| compound | symmetry | system | theory | remark | result |
|---|---|---|---|---|---|
| Si(100)-2×1 surface with one OH and one H per dimer and all OH groups aligned on one side of the row | - | reaction O-H* + O-Zr(C5H5)(NMe2)2* → (O)2Zr(C5H5)(NMe2)* + HNMe2 (later ligand exchange; following O-H* + ZrCp(NMe2)3 → O-Zr(C5H5)(NMe2)2* + HNMe2; the grafted Zr is bonded to one O of the surface), 1.18 nm² cell | rev-vdW-DF2//r2SCAN+rVV10 | not checked against measurements; may be largely strain | reaction energy (to the separated products) 0.04 eV; reaction energy (to the adsorbed products, before desorption) -0.52 eV; desorption energy of the gaseous product 0.56 eV |
| vanadium monocarbide (VC) | Fm-3m | O trapped at a vacancy of C, O next to 6 V | r2SCAN | run without spin, though r2SCAN would give the crystal moments | Bader charge of O -1.32 e; Bader volume of O 10.1 Å³ |
| an antiparallel bilayer of MgCl2 on GaS sliding from AbbA BaC to AbbA CbA stacking | - | sites lettered from the bottom, anions in capitals, strained to a common lattice | optB86b-vdW | not checked against measurements | lattice constant 3.603 Å; change in the electrostatic potential step (vacuum above minus below) 21.5 mV; switchable 2D polarization (half the magnitude of the change in the vertical dipole per area) 0.095 pC/m; peak interlayer shear stress (out of AbbA CbA stacking) 241 MPa |
| Sn_5 cluster on α-cristobalite SiO2(101) (2.4 OSiMe3/nm², 2.4 OH/nm²) | - | lowest form found, unreacted with the surface | rev-vdW-DF2 | the same calculation in r2SCAN+rVV10 missed its lab check; may include a change of the surface itself; the program warned about an electronic state | binding energy per atom against free atoms (positive if bound) 2.57 eV |
| H-capped 4H-SiC(11-20) | - | reaction NH3(g) + H* → NH2* + H2(g) (exchange with a surface group; the two bonds swap partners) at a surface Si atom, 1.07 nm² cell | transition-state theory on r2SCAN+rVV10 | not checked against measurements | log10 of the rate of crossing the barrier in s⁻¹ (from the gas at 1 Torr, per free site, 1100 °C) -4.5; log10 of the rate of crossing the barrier in s⁻¹ (from the gas at 1 Torr, per free site, 1350 °C) -3.3; log10 of the rate of crossing the barrier in s⁻¹ (from the gas at 1 Torr, per free site, 1600 °C) -2.3 |
| bilayer of PtSSe (Se-Pt-S from the bottom) on GaS with its upper layer shifted 7/12 of the cell's long diagonal from AbbA AcB stacking | - | sites lettered from the bottom, anions in capitals, strained to a common lattice, AbbA BaC is at 1/3 | r2SCAN+rVV10 | not checked against measurements | energy relative to AbbA BaC stacking 12.31 meV per unit cell; interlayer spacing between the facing atomic planes 3.282 Å; electrostatic potential step (vacuum above minus below) -836.6 mV |
| step N2H4* → NH2NH* + H* on DMPD-precovered Ru(0001) (1.3 DMPD/nm²) | - | 1.59 nm² cell, dmpd: 2,4-dimethylpentadienyl | harmonic transition-state theory on r2SCAN+rVV10//rev-vdW-DF2 | the same calculation in rev-vdW-DF2 missed its lab check on clean surfaces' barriers; any barrier to entering the layer is left out | log10 of the reaction probability per collision from the gas (300 °C, if the layer doesn't block it) 0.0 |
| gaseous CHF2Cl | - | name: chlorodifluoromethane | G0W0@ωB97X-D3(BJ)//ωB97X-D3(BJ) | not checked against measurements | binding energy of occupied level 9 (counted from the highest, with levels of like energy grouped) 20.2 eV; binding energy of occupied level 10 (counted from the highest, with levels of like energy grouped) 23.4 eV; binding energy of occupied level 11 (counted from the highest, with levels of like energy grouped) 27.0 eV; binding energy of occupied level 12 (counted from the highest, with levels of like energy grouped) 38.5 eV; binding energy of occupied level 13 (counted from the highest, with levels of like energy grouped) 40.3 eV |
| amorphous Al2O3 on an amorphous In3GaZn2O8 substrate | - | O atom (bonded to 3 Al at 1.79 to 1.86 Å; 2.5 Å from the defect's centre; 4.6 Å into the amorphous Al2O3 from the interface) at an O vacancy (charge 0; 3.3 Å into the amorphous Al2O3 from the interface) in a stack | HSE06 ΔSCF | atoms' shifts narrowly missed their lab check; one small model of the interface | core-level O 1s binding-energy shift (relative to the mean line inside the amorphous Al2O3 without the defect) -0.50 eV |
| amorphous In-Ga-O with In:Ga = 2:1 | - | O atom (neighbours Ga at 1.86 Å (which has 4 O), Ga at 1.90 Å (5 O), In at 2.28 Å (6 O), In at 2.45 Å (6 O)), defect-free, quenched sample 2, 1 eV broadening, energy scale calibrated to ZnO's measured peak | LAK with a full core hole on r2SCAN geometries | not checked against measurements; a learned potential made the glass | peak cross-section of the O K-edge absorption (1st of 2 peaks) 1.20 Mb; peak cross-section of the O K-edge absorption (2nd of 2 peaks) 0.93 Mb |
| Pt-for-Ru substitution in amorphous Ru80P20 | - | mean over sites | RPBE on r2SCAN geometries | not checked against measurements; a learned potential made the glass | substitution energy (against bulk Pt and bulk Ru) -0.15 eV |
| gaseous Ga(C3H9Sb)Cl3 (C3H9Sb has SMILES [CH3][Sb]([CH3])[CH3]) | - | from the crystal with space group Pnma, 4 formula units per primitive cell | rev-vdW-DF2 | - | lowest harmonic wavenumber 9 cm-1 |